{"formula": "AlVO4", "sg": "F-43m, cubic", "case": "Ti incorporated on the vanadium sublattice (Ti_V), with 12.5% titanium", "xc": "r2SCAN", "unit-cell edge length a [Å]": 7.979, "average of the 4 shortest interatomic distances from the doping site [Å]": 1.789, "volume change per atom [%]": 1.111}
{"formula": "HfTa2Nb5N8", "sg": "P1, triclinic", "case": "neutral N vacancy (V_N) (site 2 of 8), supercell of 32 atoms", "xc": "r2SCAN+SOC", "density of electronic states g(E) within roughly 0.4 eV on either side of the Fermi level [states/eV per atom]": 0.258}